β-Ga2O3 (space group C2/m), Cr on Ga's site, charge +1, spin 1, on the Ga site with 6 O at a mean 2.00 Å, about Cs symmetry, nucleus: Ga with 6 O at 1.93 to 2.12 Å, 3.14 Å from the atom with the most spin, mean of 2 alike by r²SCAN on HSE06 geometries (remark: the isotropic part lacks core polarization; in a test radical the isotropic part was over 25% off the all-electron value) => isotropic hyperfine parameter a(⁶⁹Ga) 17.4 MHz, b(⁶⁹Ga) (axial hf term, A∥ = a + 2b) 0.95 MHz
wurtzite GaN, N_i-B_Ga pair, charge 0, spin 1/2, about Cs symmetry, nucleus: Ga with 4 N at 1.94 to 1.97 Å, 4.28 Å from the atom with the most spin, mean of 2 alike by r²SCAN on HSE06 geometries (remark: the isotropic part lacks core polarization; in a test radical the isotropic part was over 25% off the all-electron value) => isotropic hyperfine parameter a(⁶⁹Ga) 16.9 MHz, b(⁶⁹Ga) (axial hf term, A∥ = a + 2b) 1.75 MHz